crystal; method; remark; result
Cu self-adatom on Cu(100) in the presence of 0.25 ML O; transition-state theory on PBEsol with r²SCAN+rVV10's prefactor; "not checked against measurements; the added element's arrangement is assumed"; "rate constant k_hop(25 °C) per path, easiest direction 0.23 s⁻¹; rate constant k_hop(100 °C) per path, easiest direction 100 s⁻¹; rate constant k_hop(250 °C) per path, easiest direction 110000 s⁻¹; rate constant k_hop(400 °C) per path, easiest direction 5.4e+06 s⁻¹"
single Co adatom on one layer of pseudomorphic Ag on Mo(110); transition-state theory on RPBE with r²SCAN+rVV10's prefactor; "not checked against measurements; the clean slab's structure differs between functionals; the added element's arrangement is assumed"; "rate constant k_hop(25 °C) per path, easiest direction 2.7e+08 s⁻¹; rate constant k_hop(100 °C) per path, easiest direction 1.7e+09 s⁻¹; rate constant k_hop(250 °C) per path, easiest direction 1.4e+10 s⁻¹; rate constant k_hop(400 °C) per path, easiest direction 4.3e+10 s⁻¹"
a single Cu adatom on bare TiN(100); transition-state theory on rev-vdW-DF2 with r²SCAN+rVV10's prefactor; "the same calculation in r2SCAN+rVV10 missed its lab check on barriers; the program warned about an electronic state; only a scale, as the barrier is under 3 kT"; "rate constant k_hop(25 °C) per path, easiest direction 1.1e+12 s⁻¹; rate constant k_hop(100 °C) per path, easiest direction 1.2e+12 s⁻¹; rate constant k_hop(250 °C) per path, easiest direction 1.4e+12 s⁻¹; rate constant k_hop(400 °C) per path, easiest direction 1.5e+12 s⁻¹"
isolated Ru adatom on Ru(0001) with 0.25 ML of Pb substituted into the surface layer; transition-state theory on PBEsol; "not checked against measurements; the adatom is metastable, as it's lower once it enters or rearranges the surface; the added element's arrangement is assumed"; "rate constant k_hop(25 °C) per path, easiest direction 1.6e-07 s⁻¹; rate constant k_hop(100 °C) per path, easiest direction 0.0013 s⁻¹; rate constant k_hop(250 °C) per path, easiest direction 36 s⁻¹; rate constant k_hop(400 °C) per path, easiest direction 10000 s⁻¹"
platinum adatom on nickel (111); transition-state theory on RPBE; the same calculation in r2SCAN+rVV10 missed its lab check on barriers; rate constant k_hop(25 °C) per path, easiest direction 5.8e+10 s⁻¹
single Cu adatom on Mo-substituted W(110) (Mo in 1/4 of the top layer); transition-state theory on RPBE with r²SCAN+rVV10's prefactor; "not checked against measurements; the added element's arrangement is assumed"; "rate constant k_hop(25 °C) per path, easiest direction 6.6e+06 s⁻¹; rate constant k_hop(100 °C) per path, easiest direction 8.1e+07 s⁻¹; rate constant k_hop(250 °C) per path, easiest direction 1.4e+09 s⁻¹; rate constant k_hop(400 °C) per path, easiest direction 6.9e+09 s⁻¹"
adsorbed Ru monomer on compressively strained Rh(111) (1.5%, biaxial); transition-state theory on RPBE with PBEsol's prefactor; not checked against measurements; "rate constant k_hop(25 °C) per path, easiest direction 6.5e+09 s⁻¹; rate constant k_hop(100 °C) per path, easiest direction 2.1e+10 s⁻¹; rate constant k_hop(250 °C) per path, easiest direction 8.1e+10 s⁻¹"
a single Si adatom on Si(111), with one H on each top Si atom; transition-state theory on HSE06//r²SCAN+rVV10; "the same calculation in r2SCAN+rVV10 missed its lab check on barriers; it has partly or wholly broken a bond of the surface; the prefactor is assumed, and may be tenfold off"; "rate constant k_hop(25 °C) per path, easiest direction 8.3e-10 s⁻¹; rate constant k_hop(100 °C) per path, easiest direction 2.6e-05 s⁻¹; rate constant k_hop(250 °C) per path, easiest direction 3.7 s⁻¹; rate constant k_hop(400 °C) per path, easiest direction 2900 s⁻¹"